Computed values

When a neutral Ti antisite on the Mo site (Ti_Mo) in Mo1 Si4 Ti3 (Cmc2₁) (32-atom cell, from the pure elements) is calculated with MACE-MPA-0 (machine-learned potential), the defect formation enthalpy ΔH_f is -1.0 eV. When the (100) surface of Sr2Pd4As3 (I-4m2) (8.5 Å film) is calculated with r²SCAN (remark: doubtful), the electronic DOS in a window of about ±0.2 eV centered on the Fermi energy is 0.469 states/eV per atom. We ran PET-OMAD-S (machine-learned potential) on TaW2 (P21/m) and found that its bulk modulus is 252 GPa. Experimentally, KMnCl3 (α, Pnma) has an ordered moment of 4.6 μB (for Mn). We ran LDA on KMnCl3 (P21/m) (remark: not the ground state) and found that its largest atomic spin magnetic moment is 4.768 μ_B. When the (0001) surface of Co3Ga2Al2 (R-3m) (12.8 Å film) is calculated with HSE06, the electronic DOS in a window of about ±0.2 eV centered on the Fermi energy is 0.574 states/eV per atom. When Ga incorporated on the Al sublattice (Ga_Al) in Al1 Co2 Cu2 (R3̄m) (1 in 7) is calculated with PBEsol, the spin polarization near the Fermi level is -33.39 % and the largest atomic spin magnetic moment is 0.992 μ_B. When Se substituting for Te (4-fold site) in AuInTe2 (P21) (1 in 16) is calculated with r²SCAN (remark: doubtful: it includes the strain energy of another functional's geometry), the ΔE_sub is -0.2 eV. We ran PBEsol on Al4 Ba1 Ga1 Zn2 (Immm) and found that its E_form is -0.2 eV atom⁻¹. When Co4 Ni1 Pt1 (P6/mmm) is calculated with PBEsol, the magnetization M is 1.3 Bohr magnetons per atom. We ran LDA on a nanosheet of Hf1 Se8 Ta1 Ti2 (Cm) (1 layer) and found that its electronic DOS in a window of about ±0.2 eV centered on the Fermi energy is 0.426 states/eV per atom. When Al1 Cu3 Ti2 W10 (Fmm2) is calculated with r²SCAN, the crystallographic density D_x is 14.89 g/cm^3, the mean NN distance is 2.526 Å, the cell length a is 9.899 Å, the unit-cell parameter b is 9.919 Å, the c lattice constant is 9.778 Å and the average nearest-neighbor distance around Al (CN = 12) is 2.762 Å. When a neutral La vacancy (V_La) in Ca1 In9 La2 (P4/mmm) (24-atom cell, from the pure elements) is calculated with MS0 (remark: doubtful: it includes the strain energy of another functional's geometry), the defect formation enthalpy ΔH_f is 3.1 eV. When the (101) surface of Nb4VGa3 (I4/mcm) (8.9 Å film) is calculated with HSE06, the electronic DOS in a window of about ±0.2 eV centered on the Fermi energy is 0.632 states/eV per atom. In the lab, CaTiO3 (Pnma) shows a band gap of 3.5 eV (powder). When orthorhombic perovskite calcium titanium oxide is calculated with GW (G0W0@r2SCAN), the theoretical maximum bandgap in the neighbourhood of the Fermi energy is 4.066 eV and the theoretical E_LUMO − E_HOMO is 4.066 eV. When a neutral F vacancy (V_F) in F1 Mg1 Na1 O4 S1 (C2/c) (32-atom cell) is calculated with r²SCAN, the total spin moment per cell is 1 μ_B and the largest atomic spin magnetic moment is 0.060 μ_B. We ran r²SCAN on Be1 Sb2 Si1 (I4̄2d) and found that its E_form is 0.0 eV atom⁻¹. When a neutral C vacancy (next to 6 Ti) in Ti2MoC2Si (P63mc) (48-atom cell) is calculated with LDA, the electronic DOS in a window of about ±0.4 eV centered on the Fermi energy is 0.382 states/eV per atom. When Ag2 Bi1 Cl6 Li1 (R3) is calculated with r²SCAN, the cell length a is 6.819 Å and the c lattice constant is 18.12 Å. We ran r²SCAN on H2 Hf1 Se2 (C2/m) and found that its E_form is -0.9 eV atom⁻¹. When a sheet of W2SeTe3 (Pmc21) (2 layers) is calculated with HSE06, the theoretical minimum vertical band gap is 1.305 eV. When Ba1 Pd1 Zn2 (R3m) is calculated with r2SCAN+SOC, the electronic DOS in a window of about ±0.4 eV centered on the Fermi energy is 0.512 states/eV per atom. We ran HSE06+D3(BJ) on a nanosheet of Pt1 Se4 Te1 (C2/m) (2 layers) and found that its ionisation energy is 5.5 eV. We ran PBEsol on Au9 Cu1 (P2/m) and found that its E_form is 0.0 eV atom⁻¹. When the (110) surface of IrNiO4 (I41md) (6.6 Å film) is calculated with SevenNet-l3i5 (machine-learned potential), the surface energy σ is 0.9 J m⁻².